Relaxed structures from a DFT study of WC (P-6m2); WC-type structure, under a constant hydrostatic pressure of 8 GPa, in tension along [0001]

They can include metastable forms, forms that only their symmetry keeps from distorting, and reference structures, such as a clean host or a free molecule. Many lattices were held, and may come from another functional.

The crystal (WC), relaxed in r2SCAN with its tensile strain held at 1% and its other strains free, under a hydrostatic pressure of 8 GPa:
{"group": "P-6m2", "cell": {"a": 2.887, "c": 2.849}, "sites": [["C", "1d", "1/3", "2/3", 0.5], ["W", "1a", 0, 0, 0]]}

The crystal (WC), relaxed in r2SCAN with its tensile strain held at 2.5% and its other strains free, under a hydrostatic pressure of 8 GPa:
{"group": "P-6m2", "cell": {"a": 2.879, "c": 2.891}, "sites": [["C", "1d", "1/3", "2/3", 0.5], ["W", "1a", 0, 0, 0]]}

The crystal (WC), relaxed in r2SCAN with its tensile strain held at 5% and its other strains free, under a hydrostatic pressure of 8 GPa:
{"group": "P-6m2", "cell": {"a": 2.868, "c": 2.962}, "sites": [["C", "1d", "1/3", "2/3", 0.5], ["W", "1a", 0, 0, 0]]}

The crystal (WC), relaxed in r2SCAN with its tensile strain held at 7.5% and its other strains free, under a hydrostatic pressure of 8 GPa:
{"group": "P-6m2", "cell": {"a": 2.856, "c": 3.032}, "sites": [["C", "1d", "1/3", "2/3", 0.5], ["W", "1a", 0, 0, 0]]}

The crystal (WC), relaxed in r2SCAN with its tensile strain held at 10% and its other strains free, under a hydrostatic pressure of 8 GPa:
{"group": "P-6m2", "cell": {"a": 2.845, "c": 3.103}, "sites": [["C", "1d", "1/3", "2/3", 0.5], ["W", "1a", 0, 0, 0]]}

The crystal (WC), relaxed in r2SCAN with its tensile strain held at 12.5% and its other strains free, under a hydrostatic pressure of 8 GPa:
{"group": "P-6m2", "cell": {"a": 2.836, "c": 3.173}, "sites": [["C", "1d", "1/3", "2/3", 0.5], ["W", "1a", 0, 0, 0]]}

The crystal (WC), relaxed in r2SCAN with its tensile strain held at 15% and its other strains free, under a hydrostatic pressure of 8 GPa:
{"group": "P-6m2", "cell": {"a": 2.826, "c": 3.244}, "sites": [["C", "1d", "1/3", "2/3", 0.5], ["W", "1a", 0, 0, 0]]}

The crystal (WC), relaxed in r2SCAN with its tensile strain held at 17.5% and its other strains free, under a hydrostatic pressure of 8 GPa:
{"group": "P-6m2", "cell": {"a": 2.818, "c": 3.314}, "sites": [["C", "1d", "1/3", "2/3", 0.5], ["W", "1a", 0, 0, 0]]}

The crystal (WC), relaxed in r2SCAN with its tensile strain held at 20% and its other strains free, under a hydrostatic pressure of 8 GPa:
{"group": "P-6m2", "cell": {"a": 2.807, "c": 3.385}, "sites": [["C", "1d", "1/3", "2/3", 0.5], ["W", "1a", 0, 0, 0]]}

The crystal (WC), relaxed in r2SCAN with its tensile strain held at 22.5% and its other strains free, under a hydrostatic pressure of 8 GPa:
{"group": "P-6m2", "cell": {"a": 2.795, "c": 3.455}, "sites": [["C", "1d", "1/3", "2/3", 0.5], ["W", "1a", 0, 0, 0]]}

The crystal (WC), relaxed in r2SCAN with its tensile strain held at 25% and its other strains free, under a hydrostatic pressure of 8 GPa:
{"group": "P-6m2", "cell": {"a": 2.781, "c": 3.526}, "sites": [["C", "1d", "1/3", "2/3", 0.5], ["W", "1a", 0, 0, 0]]}

The crystal (WC), relaxed in r2SCAN with its tensile strain held at 30% and its other strains free, under a hydrostatic pressure of 8 GPa:
{"group": "P-6m2", "cell": {"a": 2.757, "c": 3.667}, "sites": [["C", "1d", "1/3", "2/3", 0.5], ["W", "1a", 0, 0, 0]]}

The crystal (WC), relaxed in r2SCAN with its tensile strain held at 32.5% and its other strains free, under a hydrostatic pressure of 8 GPa:
{"group": "P-6m2", "cell": {"a": 2.745, "c": 3.737}, "sites": [["C", "1d", "1/3", "2/3", 0.5], ["W", "1a", 0, 0, 0]]}

The crystal (WC), relaxed in r2SCAN with its tensile strain held at 35% and its other strains free, under a hydrostatic pressure of 8 GPa:
{"group": "P-6m2", "cell": {"a": 2.731, "c": 3.808}, "sites": [["C", "1d", "1/3", "2/3", 0.5], ["W", "1a", 0, 0, 0]]}

The crystal (WC), relaxed in r2SCAN with its tensile strain held at 27.5% and its other strains free, under a hydrostatic pressure of 8 GPa:
{"group": "P-6m2", "cell": {"a": 2.769, "c": 3.596}, "sites": [["C", "1d", "1/3", "2/3", 0.5], ["W", "1a", 0, 0, 0]]}

The crystal (WC), relaxed in PBEsol with its tensile strain held at 1% and its other strains free, under a hydrostatic pressure of 8 GPa:
{"group": "P-6m2", "cell": {"a": 2.874, "c": 2.841}, "sites": [["C", "1d", "1/3", "2/3", 0.5], ["W", "1a", 0, 0, 0]]}

The crystal (WC), relaxed in PBEsol with its tensile strain held at 2.5% and its other strains free, under a hydrostatic pressure of 8 GPa:
{"group": "P-6m2", "cell": {"a": 2.866, "c": 2.883}, "sites": [["C", "1d", "1/3", "2/3", 0.5], ["W", "1a", 0, 0, 0]]}

The crystal (WC), relaxed in PBEsol with its tensile strain held at 5% and its other strains free, under a hydrostatic pressure of 8 GPa:
{"group": "P-6m2", "cell": {"a": 2.854, "c": 2.954}, "sites": [["C", "1d", "1/3", "2/3", 0.5], ["W", "1a", 0, 0, 0]]}

The crystal (WC), relaxed in PBEsol with its tensile strain held at 7.5% and its other strains free, under a hydrostatic pressure of 8 GPa:
{"group": "P-6m2", "cell": {"a": 2.841, "c": 3.024}, "sites": [["C", "1d", "1/3", "2/3", 0.5], ["W", "1a", 0, 0, 0]]}

The crystal (WC), relaxed in PBEsol with its tensile strain held at 10% and its other strains free, under a hydrostatic pressure of 8 GPa:
{"group": "P-6m2", "cell": {"a": 2.83, "c": 3.094}, "sites": [["C", "1d", "1/3", "2/3", 0.5], ["W", "1a", 0, 0, 0]]}

The crystal (WC), relaxed in PBEsol with its tensile strain held at 12.5% and its other strains free, under a hydrostatic pressure of 8 GPa:
{"group": "P-6m2", "cell": {"a": 2.82, "c": 3.165}, "sites": [["C", "1d", "1/3", "2/3", 0.5], ["W", "1a", 0, 0, 0]]}

The crystal (WC), relaxed in PBEsol with its tensile strain held at 15% and its other strains free, under a hydrostatic pressure of 8 GPa:
{"group": "P-6m2", "cell": {"a": 2.81, "c": 3.235}, "sites": [["C", "1d", "1/3", "2/3", 0.5], ["W", "1a", 0, 0, 0]]}

The crystal (WC), relaxed in PBEsol with its tensile strain held at 17.5% and its other strains free, under a hydrostatic pressure of 8 GPa:
{"group": "P-6m2", "cell": {"a": 2.8, "c": 3.305}, "sites": [["C", "1d", "1/3", "2/3", 0.5], ["W", "1a", 0, 0, 0]]}

The crystal (WC), relaxed in PBEsol with its tensile strain held at 20% and its other strains free, under a hydrostatic pressure of 8 GPa:
{"group": "P-6m2", "cell": {"a": 2.788, "c": 3.376}, "sites": [["C", "1d", "1/3", "2/3", 0.5], ["W", "1a", 0, 0, 0]]}

The crystal (WC), relaxed in PBEsol with its tensile strain held at 22.5% and its other strains free, under a hydrostatic pressure of 8 GPa:
{"group": "P-6m2", "cell": {"a": 2.774, "c": 3.446}, "sites": [["C", "1d", "1/3", "2/3", 0.5], ["W", "1a", 0, 0, 0]]}

The crystal (WC), relaxed in PBEsol with its tensile strain held at 25% and its other strains free, under a hydrostatic pressure of 8 GPa:
{"group": "P-6m2", "cell": {"a": 2.76, "c": 3.516}, "sites": [["C", "1d", "1/3", "2/3", 0.5], ["W", "1a", 0, 0, 0]]}

The crystal (WC), relaxed in PBEsol with its tensile strain held at 27.5% and its other strains free, under a hydrostatic pressure of 8 GPa:
{"group": "P-6m2", "cell": {"a": 2.748, "c": 3.587}, "sites": [["C", "1d", "1/3", "2/3", 0.5], ["W", "1a", 0, 0, 0]]}

The crystal (WC), relaxed in PBEsol with its tensile strain held at 32.5% and its other strains free, under a hydrostatic pressure of 8 GPa:
{"group": "P-6m2", "cell": {"a": 2.725, "c": 3.727}, "sites": [["C", "1d", "1/3", "2/3", 0.5], ["W", "1a", 0, 0, 0]]}

The crystal (WC), relaxed in PBEsol with its tensile strain held at 35% and its other strains free, under a hydrostatic pressure of 8 GPa:
{"group": "P-6m2", "cell": {"a": 2.711, "c": 3.798}, "sites": [["C", "1d", "1/3", "2/3", 0.5], ["W", "1a", 0, 0, 0]]}

The crystal (WC), relaxed in PBEsol with its tensile strain held at 30% and its other strains free, under a hydrostatic pressure of 8 GPa:
{"group": "P-6m2", "cell": {"a": 2.737, "c": 3.657}, "sites": [["C", "1d", "1/3", "2/3", 0.5], ["W", "1a", 0, 0, 0]]}

The crystal (WC), relaxed in RPBE with its tensile strain held at 1% and its other strains free, under a hydrostatic pressure of 8 GPa:
{"group": "P-6m2", "cell": {"a": 2.906, "c": 2.869}, "sites": [["C", "1d", "1/3", "2/3", 0.5], ["W", "1a", 0, 0, 0]]}

The crystal (WC), relaxed in RPBE with its tensile strain held at 2.5% and its other strains free, under a hydrostatic pressure of 8 GPa:
{"group": "P-6m2", "cell": {"a": 2.898, "c": 2.912}, "sites": [["C", "1d", "1/3", "2/3", 0.5], ["W", "1a", 0, 0, 0]]}

The crystal (WC), relaxed in RPBE with its tensile strain held at 5% and its other strains free, under a hydrostatic pressure of 8 GPa:
{"group": "P-6m2", "cell": {"a": 2.887, "c": 2.983}, "sites": [["C", "1d", "1/3", "2/3", 0.5], ["W", "1a", 0, 0, 0]]}

The crystal (WC), relaxed in RPBE with its tensile strain held at 7.5% and its other strains free, under a hydrostatic pressure of 8 GPa:
{"group": "P-6m2", "cell": {"a": 2.875, "c": 3.054}, "sites": [["C", "1d", "1/3", "2/3", 0.5], ["W", "1a", 0, 0, 0]]}

The crystal (WC), relaxed in RPBE with its tensile strain held at 10% and its other strains free, under a hydrostatic pressure of 8 GPa:
{"group": "P-6m2", "cell": {"a": 2.864, "c": 3.125}, "sites": [["C", "1d", "1/3", "2/3", 0.5], ["W", "1a", 0, 0, 0]]}

The crystal (WC), relaxed in RPBE with its tensile strain held at 12.5% and its other strains free, under a hydrostatic pressure of 8 GPa:
{"group": "P-6m2", "cell": {"a": 2.854, "c": 3.196}, "sites": [["C", "1d", "1/3", "2/3", 0.5], ["W", "1a", 0, 0, 0]]}

The crystal (WC), relaxed in RPBE with its tensile strain held at 15% and its other strains free, under a hydrostatic pressure of 8 GPa:
{"group": "P-6m2", "cell": {"a": 2.845, "c": 3.267}, "sites": [["C", "1d", "1/3", "2/3", 0.5], ["W", "1a", 0, 0, 0]]}

The crystal (WC), relaxed in RPBE with its tensile strain held at 17.5% and its other strains free, under a hydrostatic pressure of 8 GPa:
{"group": "P-6m2", "cell": {"a": 2.836, "c": 3.338}, "sites": [["C", "1d", "1/3", "2/3", 0.5], ["W", "1a", 0, 0, 0]]}

The crystal (WC), relaxed in RPBE with its tensile strain held at 20% and its other strains free, under a hydrostatic pressure of 8 GPa:
{"group": "P-6m2", "cell": {"a": 2.826, "c": 3.409}, "sites": [["C", "1d", "1/3", "2/3", 0.5], ["W", "1a", 0, 0, 0]]}

The crystal (WC), relaxed in RPBE with its tensile strain held at 22.5% and its other strains free, under a hydrostatic pressure of 8 GPa:
{"group": "P-6m2", "cell": {"a": 2.813, "c": 3.48}, "sites": [["C", "1d", "1/3", "2/3", 0.5], ["W", "1a", 0, 0, 0]]}

The crystal (WC), relaxed in RPBE with its tensile strain held at 25% and its other strains free, under a hydrostatic pressure of 8 GPa:
{"group": "P-6m2", "cell": {"a": 2.799, "c": 3.551}, "sites": [["C", "1d", "1/3", "2/3", 0.5], ["W", "1a", 0, 0, 0]]}

The crystal (WC), relaxed in RPBE with its tensile strain held at 30% and its other strains free, under a hydrostatic pressure of 8 GPa:
{"group": "P-6m2", "cell": {"a": 2.777, "c": 3.693}, "sites": [["C", "1d", "1/3", "2/3", 0.5], ["W", "1a", 0, 0, 0]]}

The crystal (WC), relaxed in RPBE with its tensile strain held at 32.5% and its other strains free, under a hydrostatic pressure of 8 GPa:
{"group": "P-6m2", "cell": {"a": 2.766, "c": 3.764}, "sites": [["C", "1d", "1/3", "2/3", 0.5], ["W", "1a", 0, 0, 0]]}

The crystal (WC), relaxed in RPBE with its tensile strain held at 35% and its other strains free, under a hydrostatic pressure of 8 GPa:
{"group": "P-6m2", "cell": {"a": 2.752, "c": 3.835}, "sites": [["C", "1d", "1/3", "2/3", 0.5], ["W", "1a", 0, 0, 0]]}

The crystal (WC), relaxed in RPBE with its tensile strain held at 27.5% and its other strains free, under a hydrostatic pressure of 8 GPa:
{"group": "P-6m2", "cell": {"a": 2.788, "c": 3.622}, "sites": [["C", "1d", "1/3", "2/3", 0.5], ["W", "1a", 0, 0, 0]]}
